orthorhombic LaFePd₄ (Cmmm) by GGA-PBE => formation energy per atom -0.50 eV/atom
monoclinic arsenious oxide (P2₁) by r2SCAN+rVV10 => formation energy per atom -1.26 eV/atom; vs observed: As2O3 (phase not stated): formation enthalpy -657.41 kJ/mol, or -1.3627 eV/atom
CaHfNi2Sb2 (R3m) by r²SCAN => formation energy per atom -0.77 eV/atom
Cs2PbI2Cl2 (I4/mmm) by HSE => calculated band gap 3.10 eV; vs observed: band gap 3.04 eV (Ruddlesden-Popper, direct)
monoclinic K₂NiHPO₅ (P2₁) by a learned potential, on a structure that the potential relaxed and DFT didn't => V_MLIP (MLIP-relaxed geometry, not DFT-relaxed) 14.01 Å³/atom, energy of formation ΔE_f from a machine-learned interatomic potential at the geometry optimized with that potential rather than DFT -2.014 eV/atom, machine-learned force field energy above the hull of competing phases (MLFF-optimised geometry, not optimised by DFT) 77 meV/atom
trigonal ScCrIrO₆ (P-31c) by r²SCAN => crystallographic density D_x 6.52 g cm⁻³, E_compound − E_competing phases 63 meV/atom, cohesive energy per atom 5.58 eV/atom, total DOS at the Fermi energy 0.07 per eV per atom
orthorhombic CuMnO₃ (Cmmm) by r²SCAN => volume 9.7 Å³/atom
Cs2SrMgBi2 (Pccm) by GGA-PBE => volume 45.4 Å³/atom
orthorhombic CsAg₂F₇ (Pbcn) by r²SCAN => formation energy per atom -1.59 eV/atom
orthorhombic BaAlH₅ (Pna2₁) by r²SCAN => formation energy per atom -0.44 eV/atom
LuU4N5 (I4/mmm) by r²SCAN (remark: the magnetic order is undecided) => FM stabilisation energy against the most favourable competing order -4 meV per magnetic atom
Cs3As7 (P21) by r2SCAN+rVV10 => crystallographic density D_x 4.15 g cm⁻³, E_compound − E_competing phases 9 meV/atom, cohesive energy per atom 2.86 eV/atom